Calculated properties

Calculations on an SnS-type monolayer of SnS (at +1% biaxial strain, uniform polarization reversal at fixed lattice, s is the path length over all atoms) with r2SCAN+rVV10 (remark: not checked against measurements) yield an energy at s = 0.13 Å relative to the initial state of 19.8 meV per 4-atom cell, an energy at s = 0.33 Å relative to the initial state of 87.8 meV per 4-atom cell, an energy at s = 0.5 Å relative to the initial state of 111.3 meV per 4-atom cell, an energy at s = 0.71 Å relative to the initial state of 90.8 meV per 4-atom cell and an energy at s = 0.86 Å relative to the initial state of 81.9 meV per 4-atom cell.